Formula & Space group & System & Theory & Result \\
\hline
(11̄0)-oriented triclinic AsTeSe₂ surface & P1, No. 1 & terminated by a half layer of Se, with TeSe beneath and, on the other side, terminated by a half layer of Se, with Te beneath & r²SCAN+rVV10 & mean surface excess energy per unit area 0.21 J/m^2; average tensile surface stress (τ11 + τ22)/2 0.0 N/m \\
strontium fluorapatite (Sr₅(PO₄)₃F) & - & neutral vacancy on the oxygen sublattice (V(O)), site 6h at 0.54 0.12 0.25, O-rich & r²SCAN & unrelaxed E_form 5.58 eV; total magnetic moment change ΔM 0.0 Bohr magnetons \\